Simulation summary

Within rev-vdW-DF2, an ordered monolayer of the carboxylic acid C19H38O2 (R-COOH → RCOO* + ½ H2, R = octadecyl) on pristine Ta-terminated θ-TaN (0001) surface (remark: not checked against measurements; the uncoated surface has a lower, rebuilt form; a small difference, which magnifies errors; at one density or more, a carboxylate has bent over, and binds through its carbon too; at one density or more, a packing with broken molecules is lower, so the layer may not last) is found to have a reaction energy per added molecule (on going from 3.84 to 4.48 per nm², negative if favourable) of -3.9 eV.
An ordered monolayer of the amine C8H19N (R-NH2 → RNH2*, R = octyl) on bare (110)-oriented copper surface was studied in rev-vdW-DF2 (remark: not checked against measurements; a thicker slab binds a little more weakly; a small difference, which magnifies errors), where its reaction energy per added molecule (on going from 3.72 to 4.46 per nm², negative if favourable) equals -0.8 eV and its reaction energy per added molecule (on going from 4.46 to 5.58 per nm², negative if favourable) equals -1.1 eV.
Within rev-vdW-DF2, an ordered monolayer of the amine C8H19N (R-NH2 → RNH2*, R = octyl) on unpassivated (110) face of rutile-structured GeO2 (remark: not checked against measurements; sensitive to the slab's thickness; a small difference, which magnifies errors; at one density or more, not every molecule is bonded to the surface) is found to have a reaction energy per added molecule (on going from 3.74 to 4.20 per nm², negative if favourable) of -0.6 eV.
Within BEEF-vdW on rev-vdW-DF2 geometries, an ordered monolayer of the phosphonic acid C18H39O3P (R-PO(OH)2 → RPO3H* + ½ H2, R = octadecyl) on bare Pd(111) (remark: not checked against measurements; r2SCAN+rVV10's magnetism here may be an artefact; a small difference, which magnifies errors; at one density or more, without spin, though the layer may be magnetic) is found to have a reaction energy per added molecule (on going from 3.81 to 4.36 per nm², negative if favourable) of -0.5 eV and a reaction energy per added molecule (on going from 4.36 to 5.09 per nm², negative if favourable) of 1.3 eV.
Within r2SCAN+rVV10 on rev-vdW-DF2 geometries, an ordered monolayer of the phosphonic acid C4H11O3P (R-PO(OH)2 → RPO3H* + ½ H2, R = butyl) on bare (110)-oriented tantalum surface (remark: not checked against measurements; a small difference, which magnifies errors) is found to have a reaction energy per added molecule (on going from 4.35 to 5.21 per nm², negative if favourable) of -3.2 eV.
Within rev-vdW-DF2, an ordered monolayer of the carboxylic acid C5H10O2 (R-COOH → RCOO* + ½ H2, R = butyl) on pristine (110) face of NiAl (remark: not checked against measurements; a small difference, which magnifies errors) is found to have a reaction energy per added molecule (on going from 3.46 to 4.33 per nm², negative if favourable) of -2.0 eV.
Within BEEF-vdW on rev-vdW-DF2 geometries, an ordered monolayer of the phosphonic acid C11H23O3P (R-PO(OH)2 → RPO3H* + H*, R = undec-10-enyl, H* on a surface anion) on bare monoclinic ZrO2(-111) (remark: not checked against measurements; a small difference, which magnifies errors; at one density or more, a proton has passed between the heads, so the equation gives their average form; at one density or more, protons moved, so the layer isn't quite the equation's product) is found to have a reaction energy per added molecule (on going from 2.25 to 4.51 per nm², negative if favourable) of -1.4 eV.
Within optB88-vdW on rev-vdW-DF2 geometries, an ordered monolayer of the sulfonic acid C4H10O3S (R-SO3H → RSO3* + H*, R = butyl, H* on a surface anion) on pristine (100) face of MgO (remark: not checked against measurements; a small difference, which magnifies errors) is found to have a reaction energy per added molecule (on going from 3.25 to 3.79 per nm², negative if favourable) of -0.2 eV and a reaction energy per added molecule (on going from 3.79 to 4.55 per nm², negative if favourable) of -3.8 eV.